Formula	Space group	System	Method	Theoretical E_gap [eV]	experimental value
Mo5Al	C2/m	-	HSE06	0.0	-
rhombohedral BaRh2Zn	R3m	(11-20) face, 10.9 Å film	HISS+SOC	0.0	-
monoclinic In5AlAs3PSb2	Pm	-	SG4	0.0	-
rhombohedral Zr2AlC	R-3m	-	r2SCAN	0.0	-
monoclinic InGa2Se3	C2/m	-	MGGAC	2.2	-
SnGeS2Se2	P21/m	-	HSE06	1.1	-
orthorhombic AuSnInSe3	Cmcm	(110) face, 11.5 Å film	HSE06	1.0	-
BaZnOS	Pca21	-	PBEsol	1.8	BaZnOS (orthorhombic): band gap = 3.9 eV